Computed values

* Sc5Ge3 (space group Fmmm): vdW-DF3-opt2 average DOS within approximately ±0.4 eV of the Fermi level 1.064 states/eV per atom
* Sn3PtS4Se4 (space group P3m1), Sb substituting for Sn (site 1 of 3), 1 in 9: LDA calculated energy of the lowest unoccupied state relative to the highest occupied state 0.000 eV
* Na5HCl4(1 0 0) surface (space group I4/mmm, no. 139), 3.9 Å slab: HISS (remark: doubtful: it includes the strain energy of another functional's geometry) γ_surf 0.28 J/m2
* TaVO5 (space group Pnma, no. 62), hydrogen substituting for oxygen (site 1 of 4), 1 of 20 replaced: HSE06 calculated largest E_g near the Fermi energy 3.268 eV, calculated energy of the lowest unoccupied state relative to the highest occupied state 0.000 eV
* Cs5CuSb2(11-20) surface (space group R-3m, no. 166), 9.5 Å slab: HSE06 calculated E_g 0.45 eV
* La4BiAs2Te (space group P2/m, no. 10), neutral bismuth vacancy defect, 32 atoms/cell: HSE06 average DOS within approximately ±0.4 eV of the Fermi level 0.367 states/eV per atom
* BaAg2Zn2(1 0 0) surface (space group I4/mmm, no. 139), 9.4 Å slab: r2SCAN work function 3.21 eV
* Mo3VTe8 (space group Pmm2): rVV10 average DOS within approximately ±0.4 eV of the Fermi level 0.397 states/eV per atom, spin polarization P close to the Fermi level -11.88 %, highest spin magnetic moment among all atomic sites 0.699 Bohr magnetons
* Mo2Cr3Fe (space group R-3m), V substituting for Mo, 1 in 8: mTASK average DOS within approximately ±0.4 eV of the Fermi level 1.201 states/eV per atom
* Ta3NbV2C6 (space group P3m1, no. 156), tungsten substituting for vanadium (site 2 of 2), 1 of 8 replaced: r2SCAN+rVV10 substitution energy 1.15 eV
* MgGeN2 (space group I-42d, no. 122): PET-OMAD-S (machine-learned potential) bulk modulus K 151 GPa
* Ag2ZnCl4 (space group I-4, no. 82), gold substituting for zinc, 1 of 5 replaced: r2SCAN lattice parameter c 11.19 Å, mean dopant–neighbour distance over the 4 closest atoms 2.549 Å, volume change per atom -1.268 %